DFT results

Ga₂Mn₃V₃N₂ in P4̄m2, tetragonal (biaxial ε∥ = -1%, (110) plane) was studied in DFT (PBE), where its magnetic moment equals 0.38 μB per atom.

MnVO3 in R3c was studied in DFT (PBEsol), where its magnetic moment equals 0.00 μB per atom.

Sn₂CoMnO₆ in R3, rhombohedral was studied in DFT (PBE) (remark: not the ground state), where its magnetic moment equals 0.80 μB per atom.

Within DFT-LDA, CoAl in R-3m (spins alternating (0001) planes) is found to have a magnetic moment of 0.00 μB per atom.

olivine MnLiAsO₄ was studied in DFT (PBE) (remark: not the ground state), where its magnetic moment equals 0.71 μB per atom.

Within DFT (PBE), Mn₂ZnSe₄ in Fd3̄m, cubic is found to have a magnetic moment of 1.09 μB per atom.

SnCoAg₂ in Fm3̄m, cubic was studied in DFT (PBE) (remark: doubtful: the run may have ended in a false, metastable or unconverged electronic or spin state), where its magnetic moment equals 0.41 μB per atom.

Within DFT-LDA, TaFePb₂O₆ in P4/mmm, tetragonal (biaxial ε∥ = +0.8%, (001) plane) (remark: not the ground state) is found to have a magnetic moment of 0.35 μB per atom.

SnGa₂Co₆Mn₃ in P3̄m1, trigonal (-3.6% strain applied along the [0001] axis) was studied in RPBE, where its magnetic moment equals 1.10 μB per atom.

Within DFT (PBE), NiPtFeMn in Pmmm, orthorhombic (+1.5% strain applied along the [100] axis) is found to have a magnetic moment of 1.77 μB per atom.

TiNbPb₂O₆ in P4/mmm, tetragonal (+3% strain applied along the [110] axis) was studied in r2SCAN meta-GGA, where its magnetic moment equals 0.07 μB per atom.

A sheet of CuF2 was studied in DFT-LDA, where its magnetic moment equals 0.33 μB per atom.